Simulation summary

* rhombohedral rubidium potassium lanthanum bromide (RbK₂LaBr₆) (R3), -1% (0001) biaxial strain: r2SCAN calculated band-gap energy 4.58 eV
* GaAlPSb (R3m, No. 160): LDA heat of formation -0.30 eV per atom
* ordered Ga<sub>0.4</sub>Al<sub>0.6</sub>N (Imm2, No. 44), at 15 GPa: PBEsol lowest q = 0 optical phonon frequency ν<sub>opt</sub> (minus sign if imaginary) 129.2 cm-1, average lattice thermal conductivity at 300 K 129.6 W/(m·K), average κ<sub>L</sub> at 300 K (isotopically pure) 138.7 W/(m·K)
* Al2PAs (R-3m): PBEsol polycrystalline shear wave velocity 3.586 km/s, Debye temperature (elastic) 422.0 K